DFT results

| crystal | symmetry | system | method | remark | phonon-limited resistivity at 300 K [μΩ cm] |
|---|---|---|---|---|---|
| cubic Ti₆ZnAl | Pm-3, No. 200 | - | DFT-PBEsol | - | 40.3 |
| orthorhombic Ti₂HfSn | Cmcm, No. 63 | on the lattice of Ti2TaSn | DFT-PBEsol | - | 44.5 |
| AgAl7 | C2/m | - | DFT-PBEsol | - | 6.6 |
| orthorhombic Ti₃Ir₂CuGa₂Al | Amm2, No. 38 | - | DFT-r2SCAN | doubtful | 94.3 |